First-principles data

[r²SCAN] Cu6BaAs2 in P4/mmm, (001) facet: adsorption energy of H by r2SCAN = 0.24 eV
[r²SCAN] VHf2Te2 in I4/mmm, (001) facet, slab: large: adsorption energy of H by r2SCAN = 0.46 eV, adsorption energy of OOH by r2SCAN = 3.981 eV, adsorption energy of H less that of OOH by r2SCAN = -3.52 eV
[r²SCAN] Zr3Hf6O in Cmc21: adsorption energy of H by r2SCAN = -1.33 eV
[r²SCAN] NbSiSb in P4/nmm, (001) facet: adsorption energy of H by r2SCAN = 0.085 eV
[r²SCAN] Cr2CaO4 in Pnma, (100) facet: adsorption energy of H by r2SCAN = -0.206 eV, adsorption energy of CO by r2SCAN = -0.84 eV, adsorption energy of H less that of CO by r2SCAN = 0.63 eV
[r²SCAN] hexagonal Ta2N in P-31m, (11-21) facet: adsorption energy of H by r2SCAN = -1.30 eV
[r²SCAN] Ta6C5 in C2/m, (131) surface: adsorption energy of H by r2SCAN = -0.307 eV
[r²SCAN] CaCu2Si2 in I4/mmm, (103) surface: adsorption energy of H by r2SCAN = -0.54 eV, adsorption energy of CH3 by r2SCAN = 0.04 eV, adsorption energy of H less that of CH3 by r2SCAN = -0.58 eV
[r²SCAN] Au8Mn in I4/mmm, (110) facet: adsorption energy of H by r2SCAN = 0.11 eV, adsorption energy of N by r2SCAN = 2.38 eV, adsorption energy of H less that of N by r2SCAN = -2.269 eV
[r²SCAN] Ta3C in R-3m: adsorption energy of H by r2SCAN = -1.427 eV
[r²SCAN] Y4Mg3Rh2 in P2/m: adsorption energy of H by r2SCAN = -0.94 eV, adsorption energy of CH3 by r2SCAN = -0.15 eV, adsorption energy of H less that of CH3 by r2SCAN = -0.79 eV
[r²SCAN] Au3Rb3As2 in R-3m, (0001) facet: adsorption energy of H by r2SCAN = 1.00 eV, adsorption energy of O by r2SCAN = 0.69 eV, adsorption energy of H less that of O by r2SCAN = 0.30 eV